{"compound": "monoclinic Cu2HgIn2S5", "space_group": "#5", "method": "HSE06", "calculated minimum direct band gap [eV]": 0.88, "calculated Eg^SOC [eV]": 0.87}
{"compound": "rhombohedral Bi2InTe4", "space_group": "#166", "method": "r2SCAN, intrinsic part, bands filled at 300 K", "unconventional spin Hall conductivity (r²SCAN, spin polarisation along the spin flow) [ħ/e S/cm]": 90, "σSH (r2SCAN) [ħ/e S/cm]": 157}
{"compound": "AuScSe2", "space_group": "R-3m", "method": "r2SCAN", "volumetric mass density [g/cc]": 6.35, "ΔE vs. competing phases [meV per atom]": 75, "cohesive energy Ec [eV per atom]": 4.32}
{"compound": "tetragonal MgRu2O6", "space_group": "#136", "method": "r2SCAN", "heat of formation [eV per atom]": -1.5}
{"compound": "monoclinic RbCuBr2", "space_group": "#15", "system": "(20-1) face", "method": "r2SCAN+rVV10", "remark": "perhaps lowered by a distortion", "surface energy σ [J/m^2]": 0.2}
{"compound": "orthorhombic Nb5B6", "space_group": "#65", "method": "r2SCAN", "clean-limit London penetration depth (r2SCAN, with any spin-orbit correction) [nm]": 45, "coherence length ξ of the defect-free superconductor from r2SCAN, with any correction for spin-orbit interaction [nm]": 6120, "λ⟨ω²⟩ (r2SCAN, with any SOC correction) [meV²]": 692, "logarithmic average phonon frequency ω_log in r2SCAN, including any spin-orbit correction [meV]": 36.1}
{"compound": "Ag3P11", "space_group": "Cm", "method": "HSE06", "net spin moment [Bohr magnetons per atom]": 0.0}
{"compound": "C15 TaV2", "space_group": "Fd-3m", "system": "(210) surface", "method": "r2SCAN", "work function φ [eV]": 3.8}